Computed values

the gas-phase reaction TiCl3(hfac) → TiCl3 + hfac, hfac: hexafluoroacetylacetonato | a collision-limit estimate on ωB97M(2)//PBE0-D3(BJ) (remark: not checked against measurements) | log10 of the upper limit to the high-pressure-limit rate constant (s⁻¹) at 200 °C -20.1 | log10 of the upper limit to the high-pressure-limit rate constant (s⁻¹) at 300 °C -12.9 | log10 of the upper limit to the high-pressure-limit rate constant (s⁻¹) at 400 °C -7.9